Simulation summary

According to binary-encounter-Bethe (BEB) theory on Hartree-Fock orbitals with an ωB97M-V threshold, gaseous SiH3(dmae) (name: (2-dimethylaminoethoxy)silane) (remark: not checked against measurements) has a total electron impact ionisation cross-section at 10 eV of 0.195 Å², a total electron impact ionisation cross-section at 12 eV of 0.555 Å², a total electron impact ionisation cross-section at 15 eV of 1.88 Å², a total electron impact ionisation cross-section at 20 eV of 5.43 Å², a total electron impact ionisation cross-section at 30 eV of 11.3 Å² and a total electron impact ionisation cross-section at 50 eV of 16.4 Å². According to rev-vdW-DF2, Ti(CH3CH(CH3)O)4(NH2) adsorbed on N/Ti-terminated TiN(100) (remark: this method missed its lab check) has an E_f [Ti(s)/CH₄(g)/H₂O(g)/NH₃(g)/H₂(g) references] of -0.41 eV. According to r2SCAN+rVV10, the etch step (*Si)(*SiH)SiF2 + HCl(g) → (*Si)SiClF2 + *SiH2 (HCl breaking the Si-Si chain bond; once the site has reacted with 1 HF) on Si(110):H (1 H per top Si) (1.25 nm² cell) has a zero-point energy correction to the barrier relative to the adsorbed reactant of -0.06 eV, a ZPE(TS) − ZPE(separated reactants) of -0.02 eV, a zero-point energy correction to the adsorption energy prior to reaction of 0.04 eV and a ZPE correction to the reaction energy (separated reactants → product) of 0.08 eV. According to DD-PBE0 on HSE06 geometries, interstitial Co in wurtzite GaN (P63mc) (charge +2, spin 3/2, about C3v symmetry, nucleus: Ga with 4 N at 1.93 to 2.00 Å, 4.04 Å from the atom with the most spin, mean of 3 alike) (remark: the isotropic part lacks core polarization) has a ⁶⁹Ga isotropic hyperfine coupling of 5.81 MHz and a dipolar hyperfine coupling T(⁶⁹Ga) (A∥ = A_iso + 2T) of 1.02 MHz. At the DD-RSH-CAM level, Zr on the Nb site in zeta-Nb₂O₅ (remark: this charge state isn't settled) shows a minimum Zr–O interatomic distance in charge state +1 of 1.95 angstrom, an off-center displacement of Zr (charge state +1) of 0.21 angstrom, a minimum Zr–O interatomic distance in charge state 0 of 1.97 angstrom, an off-center displacement of Zr (charge state 0) of 0.23 angstrom, a minimum Zr–O interatomic distance in charge state -1 of 1.92 angstrom and an off-center displacement of Zr (charge state -1) of 0.03 angstrom. At the optB88-vdW//r2SCAN+rVV10 level, a full inhibitor layer of p-toluidine (bound by toluidine → C7H8N* + ½ H2) on clean Mo(110) surface (1.54 nm² cell, 2.0 molecules per nm²) (remark: r2SCAN+rVV10 missed its lab check on layers' densities and losses) shows an average ΔE of reaction per molecule of -2.60 eV and a reaction energy for returning the most weakly bound molecule to the layer of -1.96 eV. At the HSE06 on r2SCAN geometries level, an In atom (bonded to 5 O at 2.08 to 2.58 Å) in amorphous In-Ga-Zn-O (In:Ga:Zn = 2:2:1) (defect-free, quenched sample 5) (remark: such values missed their lab check, which had only other elements; a learned potential made the glass) shows an indium-115 quadrupolar coupling C_Q of -207 MHz. According to HSE06 on r2SCAN geometries, amorphous In-Ga-Zn-O (In:Ga:Zn = 5:1:3) (defect-free) (remark: such values missed their lab check, which had only other elements; a learned potential made the glass) has an average magnitude of the ¹¹⁵In quadrupole coupling constant C_Q (mean of 4 melt-quenched structures) of 206 MHz, a lowest per-sample mean magnitude of the ¹¹⁵In nuclear quadrupole coupling constant C_Q across 4 quenched samples of 187 MHz, a largest site-averaged ¹¹⁵In C_Q magnitude among 4 quenched models of 218 MHz and a scatter (1σ) of the mean size of the quadrupole coupling C_Q of ¹¹⁵In (over 4 quenched samples) of 13 MHz. At the rev-vdW-DF2 level, H₂O adsorbed on the Al/Ir termination of IrAl(110) (remark: this method missed its lab check on binding energies) shows a G_ads (harmonic), 10 Pa, 200 °C of 0.49 eV, a G_ads (harmonic), 10 Pa, 300 °C of 0.71 eV and a G_ads (harmonic), 10 Pa, 400 °C of 0.92 eV. At the PBEsol on HSE06 geometries level, a La monovacancy in A-La₂O₃ (charge 0, spin 1/2, about C1 symmetry, nucleus: La with 7 O at 2.27 to 2.86 Å, 3.35 Å from the atom with the most spin) (remark: a lower, rearranged state exists; the state is in doubt; the isotropic part lacks core polarization) shows a ¹³⁹La isotropic hyperfine coupling constant of 6.76 MHz and an anisotropic HF constant b of ¹³⁹La (defined by A∥ = a + 2b) of 15.0 MHz. At the r2SCAN on r2SCAN+rVV10 geometries level, a C atom (in C3H7Cl2HfO; bonded to 3 H and C; one of 2 alike) of the adsorbed product of the step O-HfCl3* + iPrOH → O-HfCl2(OiPr)* + HCl (earlier: HfCl4 binds at O-H and loses Cl as HCl) on OH-terminated α-cristobalite SiO₂(101) bearing 4.9 single Si–OH groups per square nanometer (coverage 0.61 per nm²) (remark: the product may have lower forms) shows a Bader effective charge of carbon in the ground state of 0.01 e, a Bader atomic charge q(C) in the core-hole final state, hole charge counted of -1.09 e, a gain in QTAIM electron population of the adsorbate due to the core hole (exaggerates the charge transfer) of 0.05 and a range of initial-state C 1s core-level shifts among like atoms (max − min) of 0.07 eV. At the RPBE//rev-vdW-DF2 level, the reaction cyclo[C(C)CCHCHCH]* → CCHCHCHCC* on Ir(111) (remark: not checked against measurements) shows a reaction energy with each species adsorbed separately of -0.51 eV. At the LAK with a full core hole on r2SCAN geometries level, an O atom (of a hydroxyl; neighbours Zn at 2.12 Å (which has 4 O), In at 2.25 Å (5 O), In at 2.40 Å (6 O); H at 0.970 Å; 0.97 Å from the defect) at interstitial H (charge +1; as a hydroxyl; nearest metals In at 2.8 Å, Zn at 2.9 Å, In at 3.0 Å, Zn at 3.0 Å and In at 3.1 Å) in amorphous InGaZnO4 of low density (5.24 g/cm³) (remark: such values missed their lab check; a learned potential made the glass; includes a lasting rearrangement of the glass) shows a change in oxygen K-edge X-ray absorption onset energy from that of the same atom without the defect of 1.98 eV and an O K-edge XAS centroid shift vs. the same atom in the defect-free structure of 0.60 eV. At the RPBE ΔSCF on r2SCAN+rVV10 geometries level, a surface Al atom (bonded to 9 Al, and to Zn of the adsorbate; 0.1 Å above the adsorbate-free surface's top heavy atom; one of 3 alike) beside reacted ZnEt2 (split into C2H5Zn (on Al) and C2H5 (on Al)) on bare Al(111) (coverage 0.91 per nm²) (remark: its lab check passed, but had no case like this; other products may be lower) shows an Al 2p3/2 core-level binding energy relative to EF (calibrated against one experimental peak) of 72.54 eV and an aluminum 2p3/2 core-electron binding energy shift (ΔCEBE) from the same level in the substrate of -0.10 eV. According to r2SCAN, the anti-phase boundary on the (110) plane in InAs (F4̄3m, cubic) (after sliding sideways from the ideal structure, with 10×10²⁰ free holes per cm³) has a normal displacement across the fault (positive for expansion) of 0.018 angstrom. According to r2SCAN, a Ga atom (bonded to 5 O; to 4 O without the defect; 3.30 Å from the defect) at an O vacancy holding one H (charge -1; as H on metal; the missing O was bonded to 3 Ga; nearest metals Ga at 1.8 Å, Ga at 1.9 Å, Ga at 2.2 Å, Ga at 3.3 Å and Ga at 3.9 Å) in amorphous InGaO_x (In/Ga = 1/5) (remark: not checked against measurements; a learned potential made the glass; metals trap two of the electrons, and in HSE06 such forms are almost never as stable as charge +1; without the cell's charged background, about 0.2 eV higher per unit of positive charge; with the core hole its sign may differ) has a Ga 1s binding energy shift without final-state effects, relative to the Ga average in the defect-free film of 0.01 eV and an initial-state chemical shift of the Ga 1s XPS binding energy from the same atom's defect-free value of -0.34 eV. According to binary-encounter-Bethe (BEB) theory on Hartree-Fock orbitals with an ωB97M-V threshold, gaseous Rh(hfac)(C2H4) (name: (ethylene)(hexafluoroacetylacetonato)rhodium) (remark: not checked against measurements; Hartree-Fock's electronic state may differ from DFT's) has an electron-impact ionization rate constant (Maxwellian EEDF, Te = 2 eV) of 7e-16 m³/s, an electron-impact ionization rate constant (Maxwellian EEDF, Te = 3 eV) of 4.5e-15 m³/s, an electron-impact ionization rate constant (Maxwellian EEDF, Te = 5 eV) of 2.6e-14 m³/s and an electron-impact ionization rate constant (Maxwellian EEDF, Te = 10 eV) of 1.4e-13 m³/s. At the r2SCAN+rVV10 level, an inhibitor layer of 1-octanethiol (bound by OctSH → C8H17S* + ½ H2) on clean Ru(0001) surface (1.57 nm² cell) (remark: this method missed its lab check on layers' densities and losses) shows a maximum coverage before sites run out or added molecules gain over 2.0 eV less than the first of 5.7 molecules per nm². According to r2SCAN with HSE06 band edges, As on O's site in alpha-Ga2O3 (R-3c) (remark: such peaks were too low in GaN; this method missed its lab check on levels) has a luminescence peak if a centre of charge -1 captures a hole radiatively of 2.44 eV. At the B2GP-PLYP-D3(BJ)//ωB97X-D3(BJ) level, gaseous GeMeBr3 (name: tribromo(methyl)germane) (remark: not checked against measurements) shows a vertical ionization potential of 10.35 eV, an adiabatic ionization energy (AIE) of 9.89 eV, a vertical electron affinity of 0.29 eV, an adiabatic electron affinity (AEA) of 1.53 eV and a negative-ion vertical detachment energy of 2.95 eV. At the r2SCAN+rVV10 level, one Co atom on free-standing pristine monolayer InSe (at the transition state for passing through) shows a deformation energy of the sheet of 1.19 eV. At the optB88-vdW//rev-vdW-DF2 level, dissociation of adsorbed SiH₃N(CH₃)₂ into SiH₂N(CH₃)₂* and H* on Si-terminated Mo₃Si(110) (remark: not checked against measurements) shows a reaction energy with each species adsorbed separately of 0.26 eV. According to ωB97M-V/C-PCM//B3LYP-D4 with no outer waters, the aqueous equilibrium [Cu(C3H4N2)(OH)] + C3H3N2⁻ ⇌ [Cu(C3H3N2)2]⁻ + H2O (ligand, in any protonation state: pyrazole) (remark: the same calculation in ωB97M-V/SMD missed its lab check) has a log K for binding at 25 °C of 10.7. According to PBE0-D3(BJ)/SMD//B3LYP-D4, the breaking of the Si-O bond in Si(OCH₃)₂(CH₂CH₂CH₃)-OCH₃ with OH⁻ as the aqueous etching species (3 further explicit waters, etchant at 1 mol/L, associative path) (remark: this method missed its lab check) has a Gibbs free energy barrier at 25 °C (largest rise from the reactants or any preceding minimum) of 86.7 kJ mol⁻¹ and a log10 of the pseudo-first-order Eyring rate constant per bond in s⁻¹ at 25 °C and 1 mol/L etchant of -2.4. According to r2SCAN + Kubo-Greenwood on PBEsol geometries, randomly placed interstitial N atoms in NiAl (Pm-3m) (11.8 per 100 lattice sites, atoms at rest, averaged over directions) (remark: not checked against measurements) has a ρ_res of 166 μΩ-cm and a specific residual resistivity of the defects ρ0/c of 14 μΩ cm per % of sites. At the r2SCAN-D4//ωB97X-D3(BJ) level, the gas-phase dissociation GeF4(OMe2) → GeF3(OMe2) + F (remark: not checked against measurements) shows a bond dissociation energy at 0 K of 5.15 eV. According to r2SCAN-D4/SMD//B3LYP-D4, OH⁻ attack on Si(SiH₃)₃–F (molecular model of silicon after a halogen etch) in water with rupture of the Si–F bond (2 further explicit waters, etchant at 1 mol/L, associative path) (remark: this method missed its lab check; no saddle was found, so a constrained structure stands in for it; in ωB97M-V/SMD it lies below a neighboring minimum, so is no barrier from that side) has an activation free energy ΔG‡ from the isolated reactants to TS1 at 25 °C (H transfer with formation of the Si-O bond) of 33.0 kJ mol⁻¹. According to transition-state theory with Eckart tunneling on PBE0-D3(BJ)//ωB97X-D3(BJ), the gas-phase protolysis Ir(MeCp)(chd) + CH3OH → Ir(CH3O)(chd) + MeCpH (MeCpH: 1-methylcyclopentadiene, chd: 1,3-cyclohexadiene) (remark: the same calculation in ωB97M-V missed its lab check on rates) has a log10 rate constant (cm3 molecule-1 s-1, 100 °C, high-P limit) of -33.2, a log10 rate constant (cm3 molecule-1 s-1, 200 °C, high-P limit) of -29.2, a log10 rate constant (cm3 molecule-1 s-1, 300 °C, high-P limit) of -26.6 and a log10 rate constant (cm3 molecule-1 s-1, 400 °C, high-P limit) of -24.8. At the r2SCAN-D4/SMD//B3LYP-D4 level, the aqueous reaction HF + H14Si9 (SMILES [SiH2]1[SiH]2[SiH2][SiH]3[SiH2][SiH]1[SiH2][SiH]3[SiH2]2) → H13FSi9 (SMILES F[Si]12[SiH2][SiH]3[SiH2][SiH]([SiH2][SiH]1[SiH2]3)[SiH2]2) + H2 (undissociated molecules at 1 mol/L in pure water, no explicit solvent) (remark: checked against only a few measurements; the continuum hydrates HF too weakly) shows a free-energy change ΔG from reactants to products at 25 °C of -73.8 kJ mol⁻¹. According to LDA, TiO₂:Mg,Ta (rutile, 1 Mg_Ti + 2 Ta_Ti in 16 f.u.) (lowest arrangement found, stress-free, space group Cm, the ideal rutile cell's axes a ≤ b) (remark: the same calculation in PBEsol on the r2SCAN+rVV10 structure missed its lab check; the rutile cell can't hold a distortion that may lower it) has an optical relative permittivity parallel to a of 6.81, an ion-clamped dielectric constant along b of 6.81 and a high-frequency dielectric constant along c of 8.06. At the r2SCAN level, an In atom (neighbours O at 2.09, 2.14, 2.16, 2.19 and 2.25 Å; nearest metal In at 3.24 Å; 4.52 Å from the defect) at an O vacancy (charge +1; the missing O was bonded to 1 In and 3 Zn; nearest metals In at 2.1 Å, Zn at 2.2 Å, Zn at 2.5 Å, Zn at 2.7 Å and Zn at 3.3 Å) in amorphous In-Ga-Zn-O (In:Ga:Zn = 3:1:1) (remark: a learned potential made the glass; it may ionize in a larger cell; this form is never the stable one in HSE06) shows a s-orbital spin population in the atom's PAW sphere of 0.006 electrons, a spin-up minus spin-down p occupancy of the atom's PAW sphere of 0.000 electrons and a d-projected spin population within the atomic PAW sphere of 0.000 electrons. According to B2GP-PLYP-D3(BJ)//ωB97X-D3(BJ), the gas-phase dissociative electron attachment e⁻ + Si(iPr)F2 → SiF2⁻ + iPr (remark: not checked against measurements) has a thermodynamic energy threshold E_thr at 0 K of 1.22 eV.